DFT results

reaction Ni(Me-amd)2* → Ni(CH3NC(CH3)NCH2)(Me-amd)* + H* on Al/Ni-terminated NiAl(110) precovered with 21.9 Ni per nm², 1.64 nm² cell, Me-amd: N,N'-dimethylacetamidinate by harmonic transition-state theory on RPBE//rev-vdW-DF2 (remark: the surface itself rearranges; may include the slab's own magnetism; the program warned about an electronic state; may be too fast, as any rise to the separated fragments isn't counted) -> log10 k_fwd (s⁻¹) at 200 °C 6.3, log10 k_fwd (s⁻¹) at 300 °C 7.7, log10 k_fwd (s⁻¹) at 400 °C 8.6
(CH3)2NNH2(a) → N(CH3)2(a) + NH2(a) on Mo(110) precovered with 1.7 × 10¹⁴ C6H6/cm², cell cross-section 1.75 nm^2 by harmonic transition-state theory on r2SCAN+rVV10//rev-vdW-DF2 (remark: the same calculation in rev-vdW-DF2 missed its lab check on clean surfaces' barriers; may be too fast, as any rise to the separated fragments isn't counted) -> log10 k_fwd (s⁻¹) at 200 °C 10.6, log10 k_fwd (s⁻¹) at 300 °C 11.1, log10 k_fwd (s⁻¹) at 400 °C 11.5
reaction Ni(acac)* → Ni* + acac* on Ni/Si-terminated NiSi(010) (axes b < a < c), acac: acetylacetonate by harmonic transition-state theory on r2SCAN+rVV10//rev-vdW-DF2 (remark: the same calculation in rev-vdW-DF2 missed its lab check on barriers; the surface itself rearranges; no saddle was found on the path) -> log10 k_fwd (s⁻¹) at 200 °C 6.8, log10 k_fwd (s⁻¹) at 300 °C 8.2, log10 k_fwd (s⁻¹) at 400 °C 9.1, lg(k_rev/s⁻¹) at 300 °C, site-normalised, unit coverages -5.1
surface reaction SiH2Cl2* → SiH2Cl* + Cl* over CoSi(100) (Co/Si termination) at a Me-amd coverage of 3.2 per nm², 1.56 nm² cell, Me-amd: N,N'-dimethylacetamidinate by harmonic transition-state theory on r2SCAN+rVV10//rev-vdW-DF2 (remark: the same calculation in rev-vdW-DF2 missed its lab check on clean surfaces' barriers; it may split as it lands; the layer has a lower arrangement that the search missed; the slab's lower magnetic state isn't used) -> log10 k_fwd (s⁻¹) at 200 °C 8.4, log10 k_fwd (s⁻¹) at 300 °C 8.8, log10 k_fwd (s⁻¹) at 400 °C 9.0
dissociation of adsorbed N2O into adsorbed N2 and O on Ru(0001) with 1.3 preadsorbed ethylbenzene molecules per nm², 1.59 nm² cell, PhEt: ethylbenzene by harmonic transition-state theory on rev-vdW-DF2 (remark: this method missed its lab check on clean surfaces' barriers) -> log10 k_fwd (s⁻¹) at 200 °C 11.8, log10 k_fwd (s⁻¹) at 300 °C 12.1, log10 k_fwd (s⁻¹) at 400 °C 12.3, lg(k_rev/s⁻¹) at 300 °C, site-normalised, unit coverages -11.7, log10 of the unblocked reaction probability per gas-surface encounter at 300 °C (no blocking by the layer) 0.0
scission of surface-bound CHCHCCC into surface-bound C2H2 and CCC on the Co/Si termination of CoSi2(110) by harmonic transition-state theory on RPBE//rev-vdW-DF2 (remark: a much lower path may exist) -> log10 k_fwd (s⁻¹) at 200 °C -7.4, log10 k_fwd (s⁻¹) at 300 °C -3.7, log10 k_fwd (s⁻¹) at 400 °C -1.2, lg(k_rev/s⁻¹) at 300 °C, site-normalised, unit coverages 5.3
HCOOH* → COOH* + H* on Rh(211) precovered with 5.6 Cl/nm², cell cross-section 1.07 nm^2 by harmonic transition-state theory on r2SCAN+rVV10//rev-vdW-DF2 (remark: the same calculation in rev-vdW-DF2 missed its lab check on clean surfaces' barriers; the barrier may be too high, as the path starts above the reactants' lowest state; the slab's lower magnetic state isn't used) -> log10 k_fwd (s⁻¹) at 200 °C 6.9, log10 k_fwd (s⁻¹) at 300 °C 7.8, log10 k_fwd (s⁻¹) at 400 °C 8.4
F–H bond cleavage in adsorbed HF, leaving F* and H*, on Ni2Al3(10-11) with Al termination by harmonic transition-state theory on r2SCAN+rVV10//rev-vdW-DF2 (remark: the same calculation in rev-vdW-DF2 missed its lab check on barriers) -> log10 k_fwd (s⁻¹) at 200 °C 12.5, log10 k_fwd (s⁻¹) at 300 °C 12.4, log10 k_fwd (s⁻¹) at 400 °C 12.4, lg(k_rev/s⁻¹) at 300 °C, site-normalised, unit coverages -7.1, reactive sticking coefficient at 300 °C (log10) 0.0
reaction CO* → C* + O* on Si-terminated ZrSi2(021) (axes c < a < b) by harmonic transition-state theory on RPBE//rev-vdW-DF2 -> log10 k_fwd (s⁻¹) at 200 °C -0.7, log10 k_fwd (s⁻¹) at 300 °C 1.5, log10 k_fwd (s⁻¹) at 400 °C 3.0, lg(k_rev/s⁻¹) at 300 °C, site-normalised, unit coverages -10.0, reactive sticking coefficient at 300 °C (log10) -8.5
reaction Ni(CO)* → Ni* + CO* on Si-terminated NiSi2(111) precovered with 15.6 Ni per nm², cell cross-section 1.15 nm^2 by harmonic transition-state theory on RPBE//rev-vdW-DF2 -> log10 k_fwd (s⁻¹) at 200 °C -0.4, log10 k_fwd (s⁻¹) at 300 °C 1.8, log10 k_fwd (s⁻¹) at 400 °C 3.3, lg(k_rev/s⁻¹) at 300 °C, site-normalised, unit coverages 4.9
reaction Ir(CH2CHCHCH2)(Cp)* → Ir(CH2CHCCH2)(Cp)* + H* on Ir(211) precovered with 7.7 O per nm², cell cross-section 1.82 nm^2 by harmonic transition-state theory on r2SCAN+rVV10//rev-vdW-DF2 (remark: the same calculation in rev-vdW-DF2 missed its lab check on clean surfaces' barriers; the barrier may be too high, as the path starts above the reactants' lowest state; may be too fast, as any rise to the separated fragments isn't counted) -> log10 k_fwd (s⁻¹) at 200 °C -1.2, log10 k_fwd (s⁻¹) at 300 °C 1.2, log10 k_fwd (s⁻¹) at 400 °C 3.0, log10 of the unblocked reaction probability per gas-surface encounter at 300 °C (no blocking by the layer) 0.0
reaction IrCl3* + Si* → IrCl2* + SiCl* on Si-terminated IrSi(011) (axes b < a < c) precovered with 7.6 Si per nm², cell cross-section 1.57 nm^2 by harmonic transition-state theory on r2SCAN+rVV10//rev-vdW-DF2 (remark: the same calculation in rev-vdW-DF2 missed its lab check on clean surfaces' barriers; an adsorbed state may be short-lived; it may split as it lands; the surface itself rearranges; may be too fast, as any rise to the separated fragments isn't counted) -> log10(kf/s⁻¹) at 200 °C, per site at unit coverages 2.3, log10(kf/s⁻¹) at 300 °C, per site at unit coverages 4.2, log10(kf/s⁻¹) at 400 °C, per site at unit coverages 5.5
the reaction Hf(HF)(NH)F2* → Hf(NH)F2* + HF* on Hf/N-terminated HfN(100) by harmonic transition-state theory on r2SCAN+rVV10//rev-vdW-DF2 (remark: the same calculation in rev-vdW-DF2 missed its lab check on barriers; freeing the products takes more than this barrier; no saddle, as the path falls straight to the products; a reactant or product has no intact minimum) -> log10 k_fwd (s⁻¹) at 200 °C 12.0, log10 k_fwd (s⁻¹) at 300 °C 12.2, log10 k_fwd (s⁻¹) at 400 °C 12.3
SiI2(ads) → SiI(ads) + I(ads) on Si-terminated Mo5Si3(110) by harmonic transition-state theory on rev-vdW-DF2 (remark: this method missed its lab check on barriers) -> log10 k_fwd (s⁻¹) at 200 °C 9.2, log10 k_fwd (s⁻¹) at 300 °C 9.8, log10 k_fwd (s⁻¹) at 400 °C 10.2, lg(k_rev/s⁻¹) at 300 °C, site-normalised, unit coverages 4.3, reactive sticking coefficient at 300 °C (log10) 0.0
the reaction RuCl2(CO)3* → RuCl(CO)3* + Cl* on Al-terminated RuAl(100) precovered with 1.9 CH3CH(CH2)CH3 per nm², 1.07 nm² cell by harmonic transition-state theory on rev-vdW-DF2 (remark: this method missed its lab check on clean surfaces' barriers; it may split as it lands; no saddle was found on the path; may be too fast, as any rise to the separated fragments isn't counted) -> log10 k_fwd (s⁻¹) at 200 °C 13.0, log10 k_fwd (s⁻¹) at 300 °C 13.1, log10 k_fwd (s⁻¹) at 400 °C 13.1
IrCl(CO)3* → IrCl(CO)2* + CO* on the (110) face of IrAl, Al/Ir-terminated, with 7.8 H nm⁻² preadsorbed, cell cross-section 1.02 nm^2 by harmonic transition-state theory on rev-vdW-DF2 (remark: this method missed its lab check on clean surfaces' barriers; a bond is so stretched that an adsorbate may be little more than its pieces; an adsorbed state may be short-lived; the layer rearranges into a higher form than its reference, and a lower one may exist; may be too fast, as any rise to the separated fragments isn't counted; further bonds break past the saddle) -> log10 k_fwd (s⁻¹) at 200 °C 7.0, log10 k_fwd (s⁻¹) at 300 °C 7.9, log10 k_fwd (s⁻¹) at 400 °C 8.5